Calculated properties

When K2TlGa3F12 [R-3m] is calculated with DFT-r2SCAN, the computed lowest direct bandgap is 5.20 eV and the computed SOC-corrected band gap is 4.99 eV. We ran DFT-HSE06 on YAgOTe [P4/nmm] and found that its computed lowest direct bandgap is 2.17 eV, its computed SOC-corrected band gap is 1.92 eV and its computed direct band gap with SOC is 1.92 eV. When the barium scandium selenide BaSc2Se4 [Cmcm, no. 63] is calculated with DFT-HSE06, the computed lowest direct bandgap is 1.74 eV, the computed SOC-corrected band gap is 1.22 eV and the computed direct band gap with SOC is 1.70 eV. When Ruddlesden-Popper K3Ni2F7 is calculated with GW (G0W0 from r²SCAN), the computed lowest direct bandgap is 7.27 eV, the computed SOC-corrected band gap is 7.11 eV, the quasiparticle weight at the valence band maximum is 0.71 and the quasiparticle renormalization factor Z at the CBM is 0.87. When the potassium gallium oxide K3GaO3 [C2/m, no. 12] is calculated with DFT-HSE06, the computed lowest direct bandgap is 4.33 eV and the computed SOC-corrected band gap is 4.33 eV. When WO(PO4) [Fddd, no. 70] is calculated with DFT-HSE06, the computed lowest direct bandgap is 0.91 eV. We ran GW (G0W0 from r²SCAN) on the titanium tantalum oxide TiTa3O6 [R-3, no. 148] and found that its computed lowest direct bandgap is 1.26 eV, its quasiparticle weight at the valence band maximum is 0.72, its quasiparticle renormalization factor Z at the CBM is 0.68, its computed SOC-corrected band gap is 1.17 eV and its computed direct band gap with SOC is 1.26 eV. We ran DFT-HSE06 on KAg2AsBr6 [R3, no. 146] and found that its computed lowest direct bandgap is 3.07 eV and its computed SOC-corrected band gap is 2.98 eV. We ran DFT-HSE06 on C2H6Ag2N12 [C2/c, no. 15] and found that its computed lowest direct bandgap is 1.95 eV and its computed SOC-corrected band gap is 1.71 eV. When C10H9Cl2HgN3 [P-1, no. 2] is calculated with DFT-HSE06, the computed lowest direct bandgap is 3.63 eV, the computed SOC-corrected band gap is 3.46 eV and the computed direct band gap with SOC is 3.63 eV. When the calcium vanadium fluoride CaVF7 [P21/m, no. 11] is calculated with DFT-r2SCAN, the computed lowest direct bandgap is 2.85 eV. When NaNiH3 [Pm-3m] is calculated with DFT-HSE06, the computed lowest direct bandgap is 3.17 eV. We ran DFT-HSE06 on the lithium thallium neptunium sulfide Li2Tl3NpS6 [C2/m, no. 12] and found that its computed lowest direct bandgap is 1.68 eV. When C14H13BrN2PdS [P-1, no. 2] is calculated with DFT-HSE06, the computed lowest direct bandgap is 2.30 eV and the computed SOC-corrected band gap is 2.29 eV. We ran DFT-HSE06 on LaZnAl11O19 [P63mc] and found that its computed lowest direct bandgap is 6.84 eV and its computed SOC-corrected band gap is 6.79 eV. When the thallium cobalt fluoride TlCoF4 [C2/c, no. 15] is calculated with DFT-HSE06, the computed lowest direct bandgap is 2.76 eV and the computed SOC-corrected band gap is 2.73 eV.